Computed values

1. K4AmO4 in C2/m: DFT-r2SCAN electron occupation of the 2p subshell per oxygen atom 5.0, band center ε_2p − E_VBM of occupied O states -2.72 eV
2. orthorhombic BiNTi4 in Cmcm, no. 63: DFT-r2SCAN electron occupation of the 2p subshell per nitrogen atom 4.1, occupied N 2p band centre relative to E_F -5.69 eV